Calculated properties

r2SCAN predicts that SrCu4Si in Cmmm has a heat of formation of -0.17 eV atom⁻¹.
r²SCAN+rVV10 predicts that In$_{3}$SbS$_{2}$ in Cc has a crystal density of 5.22 g/cm3, an energy above the convex hull of competing phases of 153 meV/atom and a cohesion energy of 3.18 eV atom⁻¹.
HSE06 with spin-orbit coupling where it matters, at 300 K predicts that pyrochlore Er$_{2}$Ge$_{2}$O$_{7}$ (remark: without spin-orbit coupling) has a m*$_{DOS}$,e (HSE06) of 0.34 mₑ.
r2SCAN predicts that the (1 1 0) facet of Sc$_{2}$ZrN$_{3}$ in I4/mmm (remark: on (110), N next to Zr, H to N) has a NH$_{3}$ dissociated-state energy with the fragments next to each other (r2SCAN meta-GGA) of -0.50 eV.
r2SCAN gives HfVAs in Pnma an elongation of the Wulff shape of 1.07, an equilibrium crystal shape (ECS) flatness of 1.01, a fraction of the Wulff shape covered by the predominant {hkl} family of 33 %, a weighted surface energy of the Wulff shape of 1.836 J/m², a formation energy of a 5 nm nanoparticle of -0.649 eV atom⁻¹ and a Wulff crystal sphericity of 0.94.
a learned potential, on slabs that it relaxed and DFT didn't gives Ba$_{3}$CrO$_{5}$ in I4/mcm a mean surface energy γ of the equilibrium morphology (slabs relaxed by ML force field, not by DFT) of 0.86 J/m², a surface area share of the dominant form in the equilibrium morphology (slabs relaxed by ML potential, not DFT) of 56 %, a flatness of the Wulff construction from slabs optimized with a machine-learned interatomic potential and not with DFT of 1, an elongation of the Wulff polyhedron based on surface slabs relaxed by a machine-learned force field instead of DFT of 1.14 and a Wulff shape sphericity (MLIP-relaxed slabs, no DFT relaxation) of 0.934.
r2SCAN predicts that Li2CdGeS4 in Pmn21 has a depth of the hole polaron level of 0.82 eV and an energy gain upon hole self-trapping of 0.21 eV.
r2SCAN gives LaCoB in P4/nmm a heat of formation of -0.37 eV atom⁻¹.